When Ba2Ge in No. 62 (+2% uniaxial deformation along [100], cell otherwise fixed) is calculated with SevenNet-l3i5+D3(BJ) (machine-learned potential), the strain energy is 1.635 meV/atom and the σ (uniaxial, tension positive) is 0.666 GPa.
We ran EAM (force field) on Mo2PtAg in Pmm2 (-1.2% uniaxial strain along [010]) and found that its strain energy is 1.270 meV/atom and its σ (uniaxial, tension positive) is -2.086 GPa.
When a nanosheet of V2O5 (biaxial strain ε_∥ = -0.75%) is calculated with revPBE, the strain energy is 0.722 meV/atom and the average in-plane stress σ_2D (+ tensile, − compressive) is -0.984 N/m.
We ran PET-MAD-S 1.6 (machine-learned potential) on Cd2SeTe in R-3m (+1.2% biaxial strain in the (0001) plane) and found that its strain energy is 2.094 meV/atom and its average in-plane normal stress (+ tensile, − compressive) is 1.090 GPa.
When hexagonal LiO (uniaxial [11-20] strain of +1%) is calculated with PET-MAD-S 1.6 (machine-learned potential), the strain energy is 0.423 meV/atom and the σ (uniaxial, tension positive) is 1.711 GPa.
We ran SevenNet-0 (machine-learned potential) on Ga2AlN3 in P3m1 (+1.6% uniaxial strain along [0001]) and found that its strain energy is 2.947 meV/atom and its σ (uniaxial, tension positive) is 5.193 GPa.
We ran MACE-MPA-0 (machine-learned potential) on GaAs (uniaxial [001] strain of -1%) and found that its strain energy is 0.428 meV/atom and its σ (uniaxial, tension positive) is -0.587 GPa.
When ZnWO4 in No. 13 ((001) plane strained biaxially by +0.5%) is calculated with MACE-MPA-0 (machine-learned potential), the strain energy is 0.358 meV/atom and the average in-plane normal stress (+ tensile, − compressive) is 0.972 GPa.
When γ''-FeN (uniaxial [110] strain of -0.8%) is calculated with PET-OMat-S (machine-learned potential), the strain energy is 0.360 meV/atom and the σ (uniaxial, tension positive) is -1.447 GPa.
When ordered Sn0.5Ge0.5O2 in No. 65 ((001) plane strained biaxially by +2%) is calculated with LDA, the strain energy is 8.914 meV/atom and the average in-plane normal stress (+ tensile, − compressive) is 6.530 GPa.
When YScAl2N4 in No. 10 ((001) plane strained biaxially by -1.5%) is calculated with LDA, the strain energy is 8.136 meV/atom and the average in-plane normal stress (+ tensile, − compressive) is -8.431 GPa.
When W2Mo2SeTe7 in No. 156 ((0001) plane strained biaxially by -1%) is calculated with rev-vdW-DF2, the strain energy is 2.600 meV/atom and the average in-plane normal stress (+ tensile, − compressive) is -1.654 GPa.